Computed values

Task: estimate the r²SCAN result for Ge2Sb2Te3 (R-3m).
Answer: rms Fermi velocity 7.16 10⁵ m/s, a-axis plasma frequency 5.50 eV, b-axis plasma energy ħω_p 5.50 eV and intraband plasma frequency for c-axis polarisation 5.58 eV